Simulation summary

HSE06 predicts that a neutral Al vacancy in YPd3Al2 [P63/mmc] (36-atom cell) has a density of states within about 0.4 eV of the Fermi energy of 0.362 states/eV per atom.
PBEsol+U gives a trigonal F6 Ni1 Sn2(10$\bar{1}$0) slab [P$\bar{3}$] (10.1-Å-thick slab) (remark: doubtful: it includes the strain energy of another functional's geometry) a surface energy per unit area of 0.44 J/m².